First-principles data

With HISS + one-dimensional multiphonon theory with HSE06 coupling, we obtain for F on O's site in alpha-Al2O3 in R-3c (net spin 0 μB at charge +1 and 1 μB at charge 0) (remark: one charge is never the lowest (negative U); from an extrapolated curve; other routes probably dominate; such values missed their lab check badly, and real capture can be far faster) an electron-capture cross section of the +1 charge state at 300 K, direct multiphonon process of 5.7e-18 cm².

With HSE, we obtain for V_P near the HfO2/InP(001) interface with In termination (depth 8.0 Å into InP from interface 1 (top cation-terminated InP(001)/HfO2 interface), bonded to 4 In) (remark: one site in one model; a metastable level; not converged with the cell's size; this method missed its lab check) a vertical charge transition level above the InP VBM (charge +3 → +2) of 0.99 eV, a Franck-Condon relaxation energy in charge state +2 after the vertical transition from +3 of 0.55 eV, a vertical charge transition level above the InP VBM (charge +2 → +3) of -0.23 eV, a Franck-Condon relaxation energy in charge state +3 after the vertical transition from +2 of 0.68 eV and a mass-weighted structural difference between the equilibrium geometries in charge states +3 and +2 of 7.7 amu^½ Å.